DFT results

crystal; system; functional; remark; lowest removal energy found among the sites, with any ligands supplied by the surface [eV]
initially bare anatase TiO2(001), after adsorbing 7.0 HF per nm²; removal of one surface atom as H2O(g), 1.28 nm² cell; r²SCAN+rVV10; "not checked against measurements; a rebuilt layer, which a real surface needn't reach; an upper bound; the starting surface has a lower form"; 1.14